Compound; Space group; Functional; Average volume per atom [Å3/atom]
BiCu3Ni4O12; Im-3; r2SCAN+U; 9.5
HfSbTe4; C2/m; r2SCAN+rVV10; 31.9
KTlTeCl6; P-31c; r2SCAN+rVV10; 32.6
Ca2AlTaO6; P4mm; r2SCAN meta-GGA; 11.4
K2Rh2SnO6; C2/m; r2SCAN meta-GGA; 14.1
Pd2Cu5Al; Pbam; r2SCAN meta-GGA; 12.6
Er3Ni6Si2; Im-3m; r2SCAN meta-GGA; 14.7
Zr4VN4; I4/m; r2SCAN meta-GGA; 12.7
LiCeMg2Ge2; P-3m1; r2SCAN meta-GGA; 21.1
Sr2Mg3Zn2; C2/m; r2SCAN meta-GGA; 27.2
C9H8OS; P212121; r2SCAN+rVV10; 10.4
Pd2Ag5; C2/m; r2SCAN meta-GGA; 16.5
Fe2Rh5Pd; I4/mmm; r2SCAN meta-GGA; 13.6
Sc2MoAg; P4/mmm; r2SCAN meta-GGA; 19.1
MgMoPt6; P4/mmm; r2SCAN meta-GGA; 15.2
CaNiMoO(PO4)2; Pnma; r2SCAN+U; 12.4
Y3Mg3RhPtCu; P-6; r2SCAN meta-GGA; 20.9
Ba2Sr2Mg3; R-3m; r2SCAN meta-GGA; 44.8
PrCuSb2; P4/nmm; r2SCAN meta-GGA; 24.5
TlIBr; I4/mmm; r2SCAN+rVV10; 38.2
AgGaAl; I4mm; r2SCAN meta-GGA; 16.8
C17H17ClIN3O; Cc; r2SCAN+rVV10; 11.1
MnPd15Sn4; P4/mmm; r2SCAN meta-GGA; 15.8
BaIn(BO3)F2; P63/m; r2SCAN meta-GGA; 13.3